Calculated properties

We ran r2SCAN on BaZnO2 [Pnma] and found that its density is 6.15 g/cm3 and its cohesive energy is 4.50 eV/atom.

When hexagonal HfPtBe [No. 194] is calculated with r2SCAN, the density is 13.85 g/cm3, the formation energy with respect to competing phases is 99 meV per atom, the cohesive energy is 6.10 eV/atom and the DOS(E<sub>F</sub>) is 0.52 per eV per atom.

We ran r2SCAN on hexagonal InTaS<sub>2</sub> [No. 194] and found that its density is 7.13 g/cm3, its formation energy with respect to competing phases is -31 meV per atom, its cohesive energy is 5.07 eV/atom and its DOS(E<sub>F</sub>) is 0.35 per eV per atom.

When K2AgF4 [P21/c] is calculated with r²SCAN+rVV10, the density is 3.69 g/cm3, the formation energy with respect to competing phases is -6 meV per atom and the cohesive energy is 3.55 eV/atom.

We ran rev-vdW-DF2 on monoclinic Lu<sub>4</sub>N<sub>2</sub>Se<sub>3</sub> [No. 12] and found that its density is 8.35 g/cm3 and its formation energy with respect to competing phases is 47 meV per atom.

When trigonal Bi<sub>2</sub>ZnO<sub>6</sub> [No. 162] is calculated with r²SCAN+rVV10, the density is 8.48 g/cm3, the formation energy with respect to competing phases is 154 meV per atom and the cohesive energy is 3.66 eV/atom.

When orthorhombic BaPd<sub>3</sub>Pb<sub>2</sub> [No. 59] is calculated with r2SCAN, the density is 10.04 g/cm3, the formation energy with respect to competing phases is 23 meV per atom, the cohesive energy is 3.81 eV/atom and the DOS(E<sub>F</sub>) is 0.35 per eV per atom.

We ran r2SCAN on hexagonal KNbS<sub>2</sub> [No. 187] and found that its density is 4.04 g/cm3, its formation energy with respect to competing phases is -5 meV per atom and its cohesive energy is 4.69 eV/atom.

We ran r²SCAN+rVV10 on monoclinic K<sub>2</sub>Os<sub>3</sub>O<sub>8</sub> [No. 12] and found that its density is 6.97 g/cm3, its cohesive energy is 5.19 eV/atom and its DOS(E<sub>F</sub>) is 0.21 per eV per atom.

We ran r2SCAN on orthorhombic YFeGa<sub>4</sub> [No. 51] (spin-paired calculation) and found that its density is 7.02 g/cm3, its cohesive energy is 3.72 eV/atom and its DOS(E<sub>F</sub>) is 0.42 per eV per atom.

When orthorhombic Ca<sub>3</sub>Al<sub>2</sub>Si<sub>2</sub> [No. 71] is calculated with r2SCAN, the density is 2.23 g/cm3, the formation energy with respect to competing phases is 6 meV per atom, the cohesive energy is 3.75 eV/atom and the DOS(E<sub>F</sub>) is 0.24 per eV per atom.

When tetragonal RbY<sub>4</sub>Se<sub>4</sub> [No. 139] is calculated with r2SCAN, the density is 4.84 g/cm3, the cohesive energy is 4.76 eV/atom and the DOS(E<sub>F</sub>) is 0.48 per eV per atom.

We ran r²SCAN+U on monoclinic LiV<sub>2</sub>O<sub>5</sub> [No. 12] and found that its density is 3.47 g/cm3 and its formation energy with respect to competing phases is 59 meV per atom.

We ran r²SCAN+D4 on triclinic P<sub>2</sub>O<sub>2</sub>NH<sub>7</sub> [No. 1] and found that its density is 1.51 g/cm3 and its formation energy with respect to competing phases is 106 meV per atom.

We ran r²SCAN+U on tetragonal CaCoO<sub>2</sub> [No. 113] and found that its density is 4.27 g/cm3 and its formation energy with respect to competing phases is 91 meV per atom.

We ran PBEsol on cubic SrLaCu<sub>4</sub> [No. 216] and found that its density is 7.34 g/cm3 and its DOS(E<sub>F</sub>) is 0.71 per eV per atom.

We ran PBE on cubic Ce<sub>3</sub>InP [No. 221] and found that its density is 6.02 g/cm3, its formation energy with respect to competing phases is 203 meV per atom, its cohesive energy is 4.33 eV/atom and its DOS(E<sub>F</sub>) is 1.87 per eV per atom.

Measurements on CrN (NaCl type, Fm-3m) find a density of 6.1 g/cm³ (X-ray density, X-ray powder diffraction). Measurements on CrN (rock-salt, Fm-3m) find a cohesive energy of 5.15 eV per atom. We ran r2SCAN on hexagonal CrN [No. 194] and found that its density is 6.20 g/cm3, its formation energy with respect to competing phases is 22 meV per atom and its cohesive energy is 4.98 eV/atom.

We ran r²SCAN+rVV10 on monoclinic NbS<sub>2</sub>Br<sub>2</sub> [No. 12] and found that its density is 4.33 g/cm3, its formation energy with respect to competing phases is -52 meV per atom and its cohesive energy is 4.19 eV/atom.

When hexagonal MnCr<sub>3</sub>N<sub>4</sub> [No. 187] is calculated with PBE, the density is 6.89 g/cm3, the formation energy with respect to competing phases is 60 meV per atom, the cohesive energy is 5.07 eV/atom and the DOS(E<sub>F</sub>) is 0.70 per eV per atom.

In experiments on Mg(OH)2 (brucite, P-3m1), the density is 2.4 g/cm³. When trigonal Mg(OH)<sub>2</sub> [No. 157] is calculated with r²SCAN+D3, the density is 2.56 g/cm3 and the formation energy with respect to competing phases is 69 meV per atom.

We ran r²SCAN+rVV10 on cubic Th<sub>3</sub>Bi<sub>4</sub> [No. 220] and found that its density is 11.45 g/cm3, its formation energy with respect to competing phases is -98 meV per atom and its cohesive energy is 4.99 eV/atom.

We ran r2SCAN on tetragonal TaNS [No. 129] and found that its density is 9.81 g/cm3 and its cohesive energy is 6.26 eV/atom.

When rhombohedral ordered Cs<sub>0.25</sub>Rb<sub>0.75</sub>Cl [No. 166] is calculated with r²SCAN+rVV10, the density is 3.59 g/cm3, the formation energy with respect to competing phases is 8 meV per atom and the cohesive energy is 3.35 eV/atom.